Calculated properties

CsMn2P2 (I4/mmm), (101) surface, 7.3 Å film by DFT (LDA) => magnetic moment 1.0 μB per atom
cubic Li$_2$Pt$_3$B (P4$_3$32, No. 212), (0 0 1)-oriented surface, 10.1 Å film by r²SCAN+rVV10 => work function 4.4 eV
monoclinic VSn$_2$S$_3$Se$_3$ (Cm, No. 8), isolated sheet, 1 layer by DFT (LDA) (remark: doubtful) => work function 5.8 eV
Ti, (10$\bar{1}$0)-oriented film, about 13 Å thick by DFT-PBE => lattice constant a 2.940 angstrom, b 4.652 angstrom, mean nearest-neighbor separation 2.846 angstrom, thickness between the outermost atoms 10.83 angstrom
P-AuBr, isolated sheet, 3 layers by PBE+D3(BJ) => theoretical band gap 1.6 eV
rock-salt LiCl (Fm$\bar{3}$m, No. 225), (1 1 0)-oriented surface, 7.2 Å film by DFT-PBEsol => γ$_{surf}$ 0.4 J m⁻²
tetragonal Zn$_4$SnSiO$_8$ (I$\bar{4}$, No. 82), In$_\text{Zn}$, 1 in 8 by DFT-PBEsol => lattice constant a 7.247 angstrom, lattice parameter c 6.681 angstrom, mean dopant-site bond length (CN = 4) 2.124 angstrom, relative change in mean atomic volume 1.600 %
monoclinic Ge$_2$NPO (Cc, No. 9), (0 1 0)-oriented surface, 12.4 Å film by DFT-PBE => ionisation energy 5.6 eV
monoclinic Hf2SSeTe2 (No. 8) by PBE+D3(BJ) => average DOS within approximately ±0.4 eV of the Fermi level 0.198 states/eV per atom
chalcopyrite MgSiN$_2$ by PET-MAD-S 1.6 (machine-learned potential) => cell volume per atom 11 Å3/atom
triclinic GeSiN$_2$O (P1, No. 1), neutral Si$_\text{Ge}$, 30-atom cell by DFT (r2SCAN) => average outward relaxation of the first-neighbor shell around the defect -0.100 angstrom, maximum host-atom displacement 0.182 angstrom
monoclinic ScGaAl$_2$N$_4$ (Pm, No. 6), Zn$_\text{Ga}$, 1 in 4 by DFT (r2SCAN) => lattice constant a 5.188 angstrom, b 3.234 angstrom, lattice parameter c 5.547 angstrom, mean dopant-site bond length (CN = 4) 1.996 angstrom, relative change in mean atomic volume 0.262 %
SnGeSb4Te8 (C2/m), sheet, 1 layer by rev-vdW-DF2 => ionisation energy 4.9 eV
trigonal In$_2$NAs (P3m1, No. 156) by WC => average DOS within approximately ±0.4 eV of the Fermi level 0.152 states/eV per atom
trigonal TaNbC$_2$ (P3m1, No. 156), Sn$_\text{Ta}$, 1 in 9 by DFT-PBE => average DOS within approximately ±0.4 eV of the Fermi level 0.608 states/eV per atom
zinc-blende SiC, (1 1 0)-oriented surface, 13.9 Å film, hydrogen-capped by hybrid DFT (HSE06) => electron affinity χ 3.1 eV
trigonal Si$_3$GeSn$_2$ (P3m1, No. 156), (11$\bar{2}$0)-oriented surface, 4.2 Å film, hydrogen-capped by hybrid DFT (HSE06) => theoretical direct band gap 2.686 eV
orthorhombic MgCdHgTe$_3$ (Imm2, No. 44), (0 1 0)-oriented surface, 4.6 Å film by HSE06@PBE => ionisation energy 5.8 eV
monoclinic Au$_6$Ag (C2/m, No. 12) by DFT-PBEsol => shortest interatomic distance d$_{min}$ 2.862 angstrom
trigonal SiGe (P$\bar{3}$m1, No. 164), (11$\bar{2}$0)-oriented surface, 11.9 Å film, hydrogen-capped by revTPSS => ionisation energy 4.5 eV
Cr$_2$ICl$_5$, isolated sheet by DFT-PBE => mean nearest-neighbor separation 2.403 angstrom, thickness between the outermost atoms 3.047 angstrom, lattice constant a 6.114 angstrom, b 10.94 angstrom, average distance between Cl and its 2 nearest neighbours 2.368 angstrom, average distance between I and its 2 nearest neighbours 2.701 angstrom
tetragonal AgCoAl (I4mm, No. 107), neutral Va$_\text{Co}$, 27-atom cell, from the pure elements by PET-OMat-S (machine-learned potential) => E$_f$ 0.4 eV
hexagonal Ti$_2$Sn (P6$_3$/mmc, No. 194), (11$\bar{2}$0)-oriented surface, 4.7 Å film by DFT-PBEsol => mean nearest-neighbor separation 2.745 angstrom, film thickness (nucleus to nucleus) 2.876 angstrom, shortest interatomic distance d$_{min}$ 2.708 angstrom
hexagonal BAs (P6$_3$/mmc, No. 194), isolated sheet, 1 layer by HSE03 => electron affinity χ 4.1 eV